Compound  Symmetry  Case  Theory  Remark  Result
AlN (aluminum nitride)  -  (11-20) facet, film thickness 7.8 Å  vdW-DF-cx  doubtful: it includes the strain energy of another functional's geometry  surface energy γ 2.77 J/m²
cubic Al4As3P  P-43m, cubic  -  GW (G0W0 from PBEsol)  -  calculated energy band gap 1.87 eV
monoclinic TiSnSe4  P21/m, monoclinic  indium-on-tin substitution, doped with 25% indium  r2SCAN+rVV10  -  density of states N(E) averaged over approximately E_F ± 0.4 eV 0.245 states/eV per atom
Zn3SSe2  P63mc  neutral Zn vacancy (next to 4 Se), 36-atom cell  PBE  doubtful  total magnetization of the cell 0.343 μ_B; maximum local spin moment 0.060 μ_B
tetragonal RhTaO4  I41md, tetragonal  -  PBEsol  -  V/N 11.1 Å3/atom
cubic LaAc3  Pm-3m, cubic  -  r²SCAN  -  density of states N(E) averaged over approximately E_F ± 0.4 eV 1.611 states/eV per atom; enthalpy of mixing ΔH_mix with respect to pure Fm-3m actinium and Fm-3m lanthanum 8.882 meV atom⁻¹
stannite Cu2HgSnSe4  I-42m, tetragonal  neutral vacant copper site, 32 atoms per supercell, pure elements as reference  MACE-MPA-0 (machine-learned potential)  -  E_f 0.34 eV
rhombohedral PbSnSSe (11-20)  R3m, rhombohedral  film thickness 4.2 Å  PET-OMat-S (machine-learned potential)  -  surface energy γ 0.13 J/m²
trigonal In2GaAl3P5N  P31m, trigonal  -  PBEsol  doubtful: it includes the strain energy of another functional's geometry  E_form -0.41 eV/atom
GaS (gallium(II) sulfide)  -  freestanding sheet  PBE  -  VBM depth below vacuum 5.98 eV
NiAs-type BiNi (10-10)  P63/mmc, hexagonal  film thickness 7.1 Å  PW91  -  density of states N(E) averaged over approximately E_F ± 0.2 eV 0.925 states/eV per atom
zinc-blende copper(I) chloride (110)  F-43m, cubic  film thickness 11.5 Å  SCAN  doubtful: the cells may differ in a second way, such as a distortion that only some of them made, so their differences needn't come from the stated change  electron affinity 3.77 eV